DFT results

When Ta2WCN2 (Pm) is calculated with HSE03+SOC, the calculated E_gap is 0.00 eV. When Pb7STe6 (R-3m, no. 166) is calculated with WC, the calculated E_gap is 0.68 eV. We ran r²SCAN on ordered MgS0.25Te0.75 (Cm, no. 8) (+2% biaxial strain in the (001) plane) and found that its calculated E_gap is 2.41 eV. We ran HSE on Cu3PS4 (P-43m, no. 215) and found that its calculated E_gap is 0.92 eV.